First-principles data

TlGaAlP3 (Imm2), (010) surface, 8.0 Å film
functional: DFT-PBE
ionization potential: 5.2 eV

ordered InTe0.5Se0.5 (Cm), 2D sheet, thickness of 2 layers
functional: HSE06@PBE
ionization potential: 5.6 eV